| Crystal | Symmetry | System | Theory | Remark | Result |
|---|---|---|---|---|---|
| PdNiCu4 | P4/mmm | (110) surface, 9.4 Å film | BEEF-vdW | doubtful | near-Fermi-level density of states (DOS, window half-width ≈ 0.2 eV) 0.461 states/eV per atom |
| Rb2PdH4 | P42/mnm, #136 | point defect Sb_Pd, 1 out of 8 | r2SCAN | - | theoretical widest band gap in the vicinity of the Fermi level 1.523 eV; theoretical HOMO-LUMO energy gap ΔEHL 0.745 eV |
| TiNiGe2(100) surface | P4/nmm, #129 | 7.4 Å thick layer | LDA | doubtful: it includes the strain energy of another functional's geometry | surface formation energy 1.92 J/m^2 |
| LaZr2Ga2 | I4/mmm, #139 | point defect La_i (q = 0), 25-atom cell, μi = μi(pure element) | WC | doubtful: it includes the strain energy of another functional's geometry | E_form 2.63 eV |
| Ca2Ni4PAs3 | C222, #21 | - | PBEsol | - | near-Fermi-level density of states (DOS, window half-width ≈ 0.4 eV) 0.572 states/eV per atom |
| MoPd5 | P-62m, #189 | - | EAM (force field) | without LO-TO splitting | highest Γ-point phonon frequency 198 cm⁻¹ |
| In3AsS3(010) surface | Cm, #8 | 8.1 Å thick layer | r2SCAN | - | CBM depth below vacuum 4.31 eV |
| LaPt2ZnSi(100) surface | P4/nmm, #129 | 4.2 Å thick layer | rev-vdW-DF2 | doubtful: it includes the strain energy of another functional's geometry | surface formation energy 1.31 J/m^2 |
| Pt4Pd4Bi | I4/mmm, #139 | point defect Vac_Pd (q = 0), 27 atoms per supercell | HSE06 | - | near-Fermi-level density of states (DOS, window half-width ≈ 0.4 eV) 0.674 states/eV per atom |
| Ca2LaAg2Ge2 | - | (11-20) thin film, about 11 Å thick, orientation given in the ordered crystal's axes, with gold in place of the outermost silver | HSEsol | - | workfunction 3.32 eV |
| Ba2SrV2O8 | R-3m | neutral O interstitial, 26-atom cell, from the pure elements | HSE06 | - | E_form 3.96 eV |
| Cu3PSe4 | P-43m | neutral Se vacancy, 32-atom cell | r2SCAN | - | near-Fermi-level density of states (DOS, window half-width ≈ 0.4 eV) 0.291 states/eV per atom |